Computed values

* tetragonal CaAgGaAl2 (I4mm): PET-OMat-S (machine-learned potential) Voigt–Reuss–Hill shear modulus 33.44 GPa, modulus of elasticity (Hill average) 85.36 GPa, C11 91.87 GPa, C12 38.48 GPa, C13 50.60 GPa, C33 119.1 GPa